DFT results

InSb2Se4 (Cm), R3m order by RPA@r2SCAN (remark: doubtful: it includes the strain energy of another functional's geometry) => total energy with respect to the C2/m configuration with 40% unlike-atom pairs 14.77 meV atom⁻¹